Calculated properties

[HSE06] Cu2MgSnSTe3 [Cm]: lattice constant a = 8.561 Å, cell length b = 8.610 Å, lattice parameter c = 7.312 Å, crystallographic density Dx = 5.166 g/cm³, mean nearest-neighbor separation = 2.471 Å, Sn–neighbour distance averaged over the 4 closest atoms = 2.689 Å